Formula & Space group & Theory & Remark & Formation energy [eV/atom] \\
\hline
Ca$_{4}$HgPb$_{2}$ & R$\bar{3}$m, #166 & DFT-r2SCAN & - & -0.70 \\
Al$_{2}$Ir$_{2}$MnRhZr$_{2}$ & P$\bar{4}$m2, #115 & DFT (LDA) & doubtful: it includes the strain energy of another functional's geometry & -0.78 \\
Ga$_{5}$NiPdSr & Imm2, #44 & PET-OMat-S (machine-learned potential) & - & -0.47 \\
Al$_{5}$Mn$_{2}$TaTi & Cm, #8 & PET-OMat-S (machine-learned potential) & - & -0.22 \\